Calculations on the reaction O-[C4H12NSi]* + RuCp2 → O-Ru(C5H5)* + [C4H12NSi]C5H5 (RuCp2 = bis(cyclopentadienyl)ruthenium) at a full inhibitor layer of bis(dimethylamino)dimethylsilane (bound by SiMe2(NMe2)2 + H* → SiC4H12N* + C2H7N; 2.1 per nm²), less one molecule per cell, on a-SiO₂ (4.1 OH/nm²) (1.45 nm² supercell, gas pressure 10 Pa) with transition-state theory on HSE06-D3(BJ)//r2SCAN+rVV10 (remark: not checked against measurements; a higher saddle may lie on the way; from a constrained structure, not a true saddle; one patch of a glass that a learned potential made; the reference layer relaxed to a lower form; the slab has a lower form; with estimated vibrations) yield a log10 of the net rate per site in s⁻¹ at 150 °C, for this reaction in the absence of competing ones of -39.6, a log10 of the net rate per site in s⁻¹ at 250 °C, for this reaction in the absence of competing ones of -32.2 and a log10 of the net rate per site in s⁻¹ at 350 °C, for this reaction in the absence of competing ones of -27.1.

With B2GP-PLYP-D3(BJ)//ωB97X-D3(BJ), we obtain for the gas-phase dissociative ionization e⁻ + IrMe → Ir⁺ + CH3 + 2 e⁻ (remark: not checked against measurements; a ground state's spin is unsure) a thermodynamic threshold (T = 0 K) of 11.66 eV.